Computed values

NiAs-type nickel bismuthide by PBEsol → DOS within ~0.4 eV of E_F 0.615 states/eV per atom